Computed values

trigonal Ag3 As2 Ca3 Sb1 (P31m, No. 157), Au substitutional on Ag, 1 in 18
functional: MACE-MPA-0 (machine-learned potential)
substitution energy: -0.14 eV

Hf2Se3Te (P3m1), As substituting for Te (site 1 of 2), 1 in 8
functional: optB88-vdW
remark: doubtful: it includes the strain energy of another functional's geometry
substitution energy: 0.90 eV

trigonal Mg3 Pt2 Rh1 (P-3m1, No. 164), Zn substitutional on Mg (next to 4 Pt and 4 Rh), 1 in 24
functional: r2SCAN meta-GGA
substitution energy: 0.34 eV

Au5CuBi (P4/mmm), Ag substituting for Cu, 1 in 4
functional: vdW-DF2
remark: doubtful: it includes the strain energy of another functional's geometry
substitution energy: -0.11 eV

Cd2Zn3S5 (C2), In substituting for Zn (site 2 of 2), 1 in 9
functional: HSE06 hybrid DFT
remark: doubtful: it includes the strain energy of another functional's geometry
substitution energy: 1.94 eV

triclinic Al1 As1 Ga5 P5 (P1, No. 1), Si substitutional on P (site 5 of 5), 1 in 10
functional: HSE06 hybrid DFT
substitution energy: 1.82 eV

Ba2CaMoO6 (C2/m), S substituting for O (4-fold site), 1 in 18
functional: GGA-PBEsol
substitution energy: 3.07 eV

2H-YCuO2 (P63/mmc), Hg substituting for Cu, 1 in 8
functional: r2SCAN meta-GGA
substitution energy: 2.00 eV

stannite Cu2CdSnS4 (I-42m), Si substituting for Cu, 1 in 8
functional: DFT-LDA
remark: doubtful: it includes the strain energy of another functional's geometry
substitution energy: 2.11 eV

sillimanite (Al<sub>2</sub>SiO<sub>5</sub>), Mn substitutional on Al (6-fold site), 1 in 8
functional: r2SCAN meta-GGA
substitution energy: 3.36 eV

TiAu4 (C2/m), Cd substituting for Au, 1 in 24
functional: GGA-PBEsol
substitution energy: 0.48 eV

MoPt6Ni5 (Cmmm), Cu substituting for Pt (next to 2 Mo, 6 Ni and 4 Pt), 1 in 18
functional: SevenNet-0 (machine-learned potential)
substitution energy: 0.19 eV

La2BiO2 (I4/mmm), B substituting for O, 1 in 10
functional: SevenNet-0 (machine-learned potential)
substitution energy: 7.32 eV

Cu2Sb-type MnAlGe, Li substitutional on Al, 1 in 8
functional: r2SCAN meta-GGA
substitution energy: 0.03 eV

CaCuO2 (P4/mmm), F substituting for O, 1 in 16
functional: optPBE-vdW
remark: doubtful: it includes the strain energy of another functional's geometry
substitution energy: -1.33 eV

orthorhombic Cd1 S1 (Pmmn, No. 59), As substitutional on S (site 1 of 2), 1 in 12
functional: r2SCAN+rVV10
substitution energy: 2.51 eV